First-principles data

Compound; Space group; Functional; Mean Bader charge on scandium atoms [e]; Mean Bader charge on rhodium atoms [e]; Mean Bader charge on germanium atoms [e]; Mean Bader charge on boron atoms [e]
Sc2Rh5GeB2; P4/mbm; DFT-r2SCAN; 1.65; -0.63; 0.16; -0.17